Lu3HfN4 (space group R-3m)
functional: r2SCAN
bulk modulus: 210 GPa

SnV2O7 (space group #205)
functional: r2SCAN
bulk modulus: 67 GPa

Lu16O23 (space group #1)
functional: r2SCAN
bulk modulus: 155 GPa

AgCu2TaS4 (space group #111)
functional: r2SCAN
bulk modulus: 35 GPa

K2Zn2ZrS5 (space group #63)
functional: r2SCAN
bulk modulus: 35 GPa

Ir3PdSi2 (space group #115)
functional: r2SCAN
bulk modulus: 248 GPa

ScFe4Co3 (space group #123)
functional: r2SCAN
bulk modulus: 156 GPa

CuAl3Si2O10 (space group #29)
functional: r2SCAN
bulk modulus: 161 GPa